{"compound": "clean W(110) surface", "system": "reaction [S]* + Hf(NMe2)4 → NMe2* + [S]Hf(NMe2)3* (Hf(NMe2)4 = tetrakis(dimethylamido)hafnium) at a full inhibitor layer of benzenethiol (bound by PhSH → C6H5* + S* + ½ H2; 2.0 per nm²), 1.48 nm² supercell, gas pressure 10 Pa", "method": "transition-state theory on r²SCAN+rVV10", "remark": "not checked against measurements; an unconfirmed saddle; with estimated vibrations", "log10 of the frequency factor for reaction of the adsorbed molecule in s⁻¹ at 250 °C": 8.5, "log10 k_fwd (k_fwd in s⁻¹, adsorbed reactant) at 250 °C": -6.3}
{"compound": "non-crystalline SiO2 with 4.1 surface OH groups per square nanometer", "system": "reaction O-H* + RuO4 → O-RuO3(OH)* at a full inhibitor layer of trimethoxy(propyl)silane (bound by Si(nPr)(OMe)3 + H* → SiC5H13O2* + CH4O; 2.8 per nm²), 1.45 nm² supercell, gas pressure 10 Pa", "method": "transition-state theory on r²SCAN+rVV10", "remark": "not checked against measurements; an unconfirmed saddle; one patch of a glass that a learned potential made; the slab has a lower form; with estimated vibrations", "log10 of the frequency factor for reaction of the adsorbed molecule in s⁻¹ at 250 °C": 11.2, "log10 k_fwd (k_fwd in s⁻¹, adsorbed reactant) at 250 °C": -4.8}
{"compound": "clean TiN(100) surface", "system": "reaction [C4H9S]* + MoOF4 → F* + [C4H9S]MoOF3* at a full inhibitor layer of butanethiol (bound by BuSH → C4H9S* + ½ H2; 5.6 per nm²), less one molecule per cell,, 1.78 nm² supercell, gas pressure 10 Pa", "method": "transition-state theory on r²SCAN+rVV10", "remark": "not checked against measurements; from a constrained structure, not a true saddle; the adsorbed precursor is ionized, so this holds only at about one per cell; the rate leaves out the wait in a deeper state, so may be far too fast; the reference layer relaxed to a lower form; the top may be a constrained point on the way into the layer; with estimated vibrations", "log10 of the frequency factor for reaction of the adsorbed molecule in s⁻¹ at 400 °C": 12.2, "log10 k_fwd (k_fwd in s⁻¹, adsorbed reactant) at 400 °C": 8.8}
{"compound": "bare Ru(0001)", "system": "reaction [C2H3O2]* + Ti(NMe2)4 → NMe2* + [C2H3O2]Ti(NMe2)3* (Ti(NMe2)4 = tetrakis(dimethylamido)titanium) at a full inhibitor layer of acetic acid (bound by AcOH → C2H3O2* + ½ H2; 7.6 per nm²), less one molecule per cell,, 1.57 nm² cell, gas at 10 Pa", "method": "transition-state theory on r²SCAN+rVV10", "remark": "not checked against measurements; with estimated vibrations", "log10 of the frequency factor for reaction of the adsorbed molecule in s⁻¹ at 250 °C": 8.1, "log10 k_fwd (k_fwd in s⁻¹, adsorbed reactant) at 250 °C": -10.0}